Computed values

MgAl10O16 (R3m), H substituting for O (site 1 of 8), 1 in 16 by DFT-r2SCAN => total magnetic moment per cell 0.999 Bohr magnetons, largest atomic spin magnetic moment 0.215 Bohr magnetons
Ru2CoNi2Al5 (P4/mmm), (110) surface, 4.2 Å film by DFT-r2SCAN => surface energy 2.23 J/m^2